First-principles data

Calculations on the reaction H2* → 2 H* on Mo(111) with optB88-vdW//rev-vdW-DF2 (remark: the same calculation in rev-vdW-DF2 missed its lab check) yield a forward barrier Ea,fwd, referenced to the adsorbed reactant of 0.12 eV and a transition-state energy referenced to the vapour-phase reactant of -0.07 eV.

With rev-vdW-DF2, we obtain for the surface reaction CH2CHCH2O_ads → CH2CHCHO_ads + H_ads on single-crystal Ru(0001) (remark: this method missed its lab check) a forward barrier Ea,fwd, referenced to the adsorbed reactant of 0.47 eV.

With rev-vdW-DF2, we obtain for Rh(CH2CHCH)(CO)2(a) → Rh(CO)2(a) + CH2CHCH(a) on the rhodium (211) surface (remark: this method missed its lab check) a forward barrier Ea,fwd, referenced to the adsorbed reactant of 0.31 eV.